DFT results

Q: What does DFT-PBEsol give for an yttrium adatom on platinum (100) (remark: the same calculation in r2SCAN+rVV10 missed its lab check on barriers)?
A: The E$_{a}$ for hopping along the fast-diffusion direction is 0.883 eV and the E$_{a}$ for exchange with a surface atom is 0.979 eV.

Task: estimate the RPBE result for a single Co adatom on the Ru(0001) surface whose outermost layer is one-quarter Au (remark: not checked against measurements; the added element's arrangement is assumed).
Answer: E$_{a}$ for hopping along the fast-diffusion direction 0.792 eV

Task: estimate the DFT-PBEsol result for a magnesium adatom on molybdenum (100) (remark: the same calculation in r2SCAN+rVV10 missed its lab check on barriers).
Answer: E$_{a}$ for hopping along the fast-diffusion direction 0.539 eV

Q: What does r2SCAN+rVV10 give for a fluorine adatom on silver (110) (remark: this method missed its lab check on barriers)?
A: The E$_{a}$ for hopping along the fast-diffusion direction is 0.035 eV.